Simulation summary

[DFT (LDA)] TaVCdBr6 [Cm]: N(E) within ~0.4 eV of E_F = 0.353 states/eV per atom, spin polarisation of the electronic states near the Fermi level = 64.45 %, largest single-site spin moment (m_max) = 1.394 μ_B
[MN12-L] A15 V3Pt [Pm-3n], Al substituting for Pt, 12.5% Al: N(E) within ~0.4 eV of E_F = 0.926 states/eV per atom